manganese metagermanate ilmenite
functional: Meep, on r2SCAN with the gap of HSE06
extinction ratio of the wire grid at 248 nm: 3.8 dB
WGP transmittance at 248 nm: 86 %

Sn3Te2Se [P-3m1], (10-12) surface
functional: r2SCAN+rVV10
surface energy per unit area: 0.34 J/m²

Zn$_2$Ti$_5$N$_3$ [R$\bar{3}$m, #166]
functional: r²SCAN
calculated band gap E$_g$: 0.00 eV

Hf$_2$ZrGaN (011) [Cmcm, #63]
functional: r²SCAN
workfunction: 3.71 eV

RbTlTe [Pnma, #62]
functional: Meep, on r2SCAN+U with the gap of HSE06
extinction ratio of the wire grid at 365 nm: 26.4 dB
WGP transmittance at 365 nm: 66 %

BaRh$_2$Ga$_2$ [I4/mmm, #139]
functional: r²SCAN
B$_0$: 56 GPa

Ga11O15N [P1]
functional: r²SCAN
net spin moment: 0.00 Bohr magnetons per atom

YCu4Si2 [Cmmm]
functional: r²SCAN
E$_{form}$: -0.42 eV per atom

Ti$_6$Sn$_2$C [Fm$\bar{3}$m, #225]
functional: r²SCAN
calculated band gap E$_g$: 0.00 eV

Tb2Co2Tl [Cmmm]
functional: r²SCAN
remark: 4f moments left out
largest local moment: 1.54 Bohr magnetons
net magnetization: 0.00 T
absolute DOS spin polarization at E$_F$: 0.00 %
energy change from FM to the most stable non-FM ordering: -33 meV per magnetic atom

NaZn$_2$InTe$_4$ [I$\bar{4}$2m, #121]
functional: HSEsol
electronic dielectric constant: 6.76
lowest zone-centre optical mode frequency: 39 cm-1
top of the phonon spectrum at Γ with the LO–TO correction applied: 215 cm-1

CaCd$_2$As$_2$ [P$\bar{3}$m1, #164]
functional: r²SCAN
mass density: 5.70 g cm⁻³
energy relative to competing phases: -85 meV/atom
crystal binding energy relative to isolated atoms: 2.74 eV per atom
measured: density = 5.74 g/cm³ (CaAl2Si2 type, X-ray density, X-ray diffraction)